compound & case & functional & remark & result \\
\hline
reaction Al(CH3)2Cl* → Al(CH3)Cl* + CH3* on Al-terminated γ-TiAl(110) precovered with 4.4 N(CH3)2 per nm² & 1.37 nm² cell & optB88-vdW//rev-vdW-DF2 & the same calculation in rev-vdW-DF2 missed its lab check on clean surfaces' barriers & forward activation barrier from the adsorbed reactant 1.22 eV; transition-state energy relative to the gas-phase reactant 0.57 eV \\
reaction Rh(Me-amd)(CO)2* → Rh(CH3NC(CH3)NCH2)(CO)2* + H* on Rh(111) precovered with 1.9 Me-amd per nm² & 1.57 nm² cell, Me-amd: N,N'-dimethylacetamidinate & optB88-vdW//rev-vdW-DF2 & the same calculation in rev-vdW-DF2 missed its lab check on clean surfaces' barriers & forward activation barrier from the adsorbed reactant 0.84 eV; transition-state energy relative to the gas-phase reactant -2.60 eV \\
formation of SiH$_{2}$N(C(CH$_{3}$)(NCH(CH$_{3}$)$_{2}$))(CH(CH$_{3}$)$_{2}$)* and H* from SiH$_{3}$N(C(CH$_{3}$)(NCH(CH$_{3}$)$_{2}$))(CH(CH$_{3}$)$_{2}$)* on the CoSi$_{2}$(111) surface terminated by Si atoms & - & optB88-vdW//rev-vdW-DF2 & the same calculation in rev-vdW-DF2 missed its lab check; a lower, chelated state may have been missed & forward activation barrier from the adsorbed reactant 0.59 eV \\
the reaction CH3OH* → CH3* + OH* on Ru(0001) precovered with 2.5 acac per nm² & 1.59 nm² cell, acac: acetylacetonate & rev-vdW-DF2 & this method missed its lab check on clean surfaces' barriers; the barrier may be too high, as the path starts above the reactants' lowest state; the barrier may be too low, as DFT didn't follow the whole path & forward activation barrier from the adsorbed reactant 1.74 eV; reverse activation barrier from the separately adsorbed products 2.73 eV; transition-state energy relative to the gas-phase reactant 0.90 eV \\